Simulation summary

Q: What does r2SCAN+D3(BJ) give for VSnNbS6 (Cm)?
A: The formation enthalpy is -0.94 eV per atom.

Q: What does DFT-PBEsol give for NiAu5 (P2/m)?
A: The formation enthalpy is 0.06 eV per atom.

Task: estimate the DFT (r2SCAN) result for InGaZnO4 (R3m).
Answer: formation enthalpy -1.88 eV per atom

Q: What does PET-OMat-S (machine-learned potential) give for Pt3Zn2Sn (P-3m1)?
A: The formation enthalpy is -0.42 eV per atom.

Task: estimate the DFT (LDA) result for FeCo5Ga6 (Immm) (remark: doubtful: it includes the strain energy of another functional's geometry).
Answer: formation enthalpy -0.33 eV per atom

Q: What does PET-OMat-S (machine-learned potential) give for Ir3Co4Ag (Cm)?
A: The formation enthalpy is 0.18 eV per atom.

Task: estimate the WC result for inverse Heusler Mn2CoAl (remark: doubtful: it includes the strain energy of another functional's geometry).
Answer: formation enthalpy -0.26 eV per atom

Q: What does PET-OMAD-S (machine-learned potential) give for HgMg2S2Te (P3m1)?
A: The formation enthalpy is -0.85 eV per atom.